Simulation summary

r2SCAN+rVV10 run on KNa2Sb [Fm-3m] finished: elastic constant (C11) = 38.0 GPa, elastic constant (C12) = 14.5 GPa, elastic constant (C44) = 20.3 GPa
r2SCAN run on GaY₆Se₃S₂ [C2/m] finished: elastic constant (C46) = 22.8 GPa
r2SCAN run on Hf3Ni7Si4 [C2/m] finished: elastic constant (C11) = 325 GPa, elastic constant (C12) = 143 GPa, elastic constant (C13) = 111 GPa, elastic constant (C22) = 300 GPa, elastic constant (C23) = 154 GPa, elastic constant (C33) = 318 GPa
r2SCAN+rVV10 run on WS₈Cl₆ [P1̄] finished: elastic constant (C45) = -0.3 GPa, elastic constant (C46) = 0.1 GPa, elastic constant (C56) = -0.2 GPa
r2SCAN run on Cu₂Pd₇ [C2/m] finished: elastic constant (C46) = 0.4 GPa
r2SCAN run on RuFeTaSc [P4mm] finished: elastic constant (C11) = 363 GPa, elastic constant (C12) = 101 GPa, elastic constant (C13) = 83.5 GPa, elastic constant (C33) = 315 GPa, elastic constant (C44) = 75.9 GPa, elastic constant (C66) = 83.7 GPa
r2SCAN+rVV10 run on K2CoSe2 [Ibam] finished: elastic constant (C44) = 5.4 GPa, elastic constant (C55) = 13.4 GPa, elastic constant (C66) = 8.9 GPa
r2SCAN+rVV10 run on C₉H₇FO₂S [P1̄] finished: elastic constant (C24) = -4.1 GPa, elastic constant (C25) = -2.7 GPa, elastic constant (C26) = 0.9 GPa, elastic constant (C34) = -0.3 GPa, elastic constant (C35) = -2.4 GPa, elastic constant (C36) = 5.4 GPa
r2SCAN+rVV10 run on BiY₆As₅ [C2/m] finished: elastic constant (C11) = 145 GPa, elastic constant (C12) = 38.6 GPa, elastic constant (C13) = 51.8 GPa, elastic constant (C22) = 145 GPa, elastic constant (C23) = 51.5 GPa, elastic constant (C33) = 132 GPa
r2SCAN+rVV10 run on C₁₅H₁₃Br₂MnN₃ [P1̄] finished: elastic constant (C44) = 6.7 GPa, elastic constant (C55) = 4.0 GPa, elastic constant (C66) = 6.7 GPa, elastic constant (C14) = -0.3 GPa, elastic constant (C15) = 2.5 GPa, elastic constant (C16) = 3.0 GPa
r2SCAN run on CuHg2AlS4 [I-4] finished: elastic constant (C11) = 92.6 GPa, elastic constant (C12) = 62.8 GPa, elastic constant (C13) = 61.0 GPa, elastic constant (C33) = 85.8 GPa, elastic constant (C44) = 33.5 GPa, elastic constant (C66) = 33.9 GPa
r2SCAN run on Pt₅Ge [C2/m] finished: elastic constant (C46) = 4.9 GPa
r2SCAN run on TaSrO₂N [Cc] finished: elastic constant (C46) = 1.0 GPa
r2SCAN run on Ga₂₉Mn₆ [P1̄] finished: elastic constant (C24) = 1.0 GPa, elastic constant (C25) = 1.6 GPa, elastic constant (C26) = 1.3 GPa, elastic constant (C34) = 2.4 GPa, elastic constant (C35) = -0.3 GPa, elastic constant (C36) = 2.1 GPa
r2SCAN run on Ag3SnSe3 [R-3] finished: elastic constant (C15) = 4.5 GPa
r2SCAN run on Sn₂ZnAu₂ [P2₁/m] finished: elastic constant (C11) = 85.2 GPa, elastic constant (C12) = 56.7 GPa, elastic constant (C13) = 62.9 GPa, elastic constant (C22) = 98.5 GPa, elastic constant (C23) = 80.8 GPa, elastic constant (C33) = 109 GPa